DFT results

At the GGA-PBE level, a 2D form of VNbTe<sub>4</sub> shows a net magnetic moment μ of 0.2 Bohr magnetons per atom.